Simulation summary

orthorhombic HfCoGe (space group Pnma) by vdW-DF => calculated electronic band gap 0.00 eV
monoclinic Sr2W3O8 (space group C2/m), -3.6% biaxial strain in the (010) plane by MS-PBEl => calculated electronic band gap 0.00 eV
delafossite LaCuO2 (space group R-3m) by hybrid DFT (HSE06) => calculated electronic band gap 3.87 eV
monoclinic ZnN6 (space group C2), -1% biaxial strain in the (001) plane by hybrid DFT (HSE06) => calculated electronic band gap 5.10 eV
monoclinic C29H23OP (space group Cc), at 0.5 GPa by r²SCAN+D3(BJ) => calculated electronic band gap 3.75 eV
rock-salt MgS (space group Fm-3m) by DFT (r2SCAN) => calculated electronic band gap 3.44 eV
Ga4SbAs3 (space group P63mc) by DFT (PBEsol) (remark: doubtful: the gap is so narrow that the bands may be crossed or inverted) => calculated electronic band gap 0.07 eV [expt.: GaAs0.75Sb0.25 (alloy, F-43m): band gap = 1.08 eV (film, 300 K, photoemission)]
Cs2LiRhF6 (space group Fm-3m) by MS2 => calculated electronic band gap 2.64 eV
monoclinic CrSeBr (space group C2/m), spins up-up-down by LDA+U => calculated electronic band gap 0.70 eV
rhombohedral RaPdCl6 (space group R-3m) by r²SCANh => calculated electronic band gap 1.67 eV
trigonal Y3PBi2 (space group P-3m1) by WC => calculated electronic band gap 0.00 eV
Zr2Mn3In (space group R-3m), at 5 GPa by BLYP => calculated electronic band gap 0.00 eV